Task: estimate the TASK on r2SCAN geometries result for crystalline InGaZnO<sub>4</sub> (R3m) at a substitutional Se doping level of 3.1×10²¹/cm³ (O-site fraction 6.25%) (crystal with Ga and Zn in separate layers, periodic array of neutral dopants, site beside 1 Ga and 3 Zn, at the undoped r2SCAN lattice, site symmetry 3m, no spin-orbit coupling) (remark: not checked against measurements; another form is close in energy, and other methods may prefer it).
Answer: number of free carriers per dopant atom in the host bands 0.00